Simulation summary

Sr2SnO4 (Cmce) was studied in r2SCAN, where its Δa/a0 in percent at a ΔV/V0 of 1% equals 0.39, its per cent change in b-axis length for a unit-cell volume change of 1 per cent equals 0.26 and its percent change in lattice parameter c per 1% change in volume equals 0.35. Within r2SCAN, Ta3Ge (I-4) is found to have a Δa/a0 in percent at a ΔV/V0 of 1% of 0.35 and a percent change in lattice parameter c per 1% change in volume of 0.31. CsNO2 (P3_121) was studied in r2SCAN, where its Δa/a0 in percent at a ΔV/V0 of 1% equals 0.34 and its percent change in lattice parameter c per 1% change in volume equals 0.31. CrB2 (P6_3/mmc) was studied in r2SCAN, where its Δa/a0 in percent at a ΔV/V0 of 1% equals 0.34 and its percent change in lattice parameter c per 1% change in volume equals 0.32. Within r2SCAN, Ni3Cu (P4/mmm) is found to have a Δa/a0 in percent at a ΔV/V0 of 1% of 0.32 and a percent change in lattice parameter c per 1% change in volume of 0.35. CaTi2O4 (Cmcm) was studied in r2SCAN+U, where its Δa/a0 in percent at a ΔV/V0 of 1% equals 0.36, its per cent change in b-axis length for a unit-cell volume change of 1 per cent equals 0.33 and its percent change in lattice parameter c per 1% change in volume equals 0.31. Within r2SCAN, brookite TiO2 (Pbca) is found to have a Δa/a0 in percent at a ΔV/V0 of 1% of 0.33, a per cent change in b-axis length for a unit-cell volume change of 1 per cent of 0.31 and a percent change in lattice parameter c per 1% change in volume of 0.36. BaBi2O6 (P-31m) was studied in r2SCAN, where its Δa/a0 in percent at a ΔV/V0 of 1% equals 0.16 and its percent change in lattice parameter c per 1% change in volume equals 0.67. Within r2SCAN, Fe6Si2B (P-62m) is found to have a Δa/a0 in percent at a ΔV/V0 of 1% of 0.28 and a percent change in lattice parameter c per 1% change in volume of 0.45. MgZn7O8 (Cm) was studied in r2SCAN, where its Δa/a0 in percent at a ΔV/V0 of 1% equals 0.35, its per cent change in b-axis length for a unit-cell volume change of 1 per cent equals 0.33 and its percent change in lattice parameter c per 1% change in volume equals 0.33. As2Te2Se (R-3m) was studied in r2SCAN+rVV10, where its Δa/a0 in percent at a ΔV/V0 of 1% equals 0.14 and its percent change in lattice parameter c per 1% change in volume equals 0.73. Within r2SCAN, CaAg2 (Imma) is found to have a Δa/a0 in percent at a ΔV/V0 of 1% of 0.27, a per cent change in b-axis length for a unit-cell volume change of 1 per cent of 0.53 and a percent change in lattice parameter c per 1% change in volume of 0.20. Within r2SCAN, Sr2PO3N (Pnma) is found to have a Δa/a0 in percent at a ΔV/V0 of 1% of 0.30, a per cent change in b-axis length for a unit-cell volume change of 1 per cent of 0.39 and a percent change in lattice parameter c per 1% change in volume of 0.31. YRh5 (P6/mmm) was studied in r2SCAN, where its Δa/a0 in percent at a ΔV/V0 of 1% equals 0.37 and its percent change in lattice parameter c per 1% change in volume equals 0.26. NdNi2Al3 (P6/mmm) was studied in r2SCAN, where its Δa/a0 in percent at a ΔV/V0 of 1% equals 0.37 and its percent change in lattice parameter c per 1% change in volume equals 0.27. Within r2SCAN, SrGe2O5 (P-1) is found to have a Δa/a0 in percent at a ΔV/V0 of 1% of 0.51, a per cent change in b-axis length for a unit-cell volume change of 1 per cent of 0.18 and a percent change in lattice parameter c per 1% change in volume of 0.22.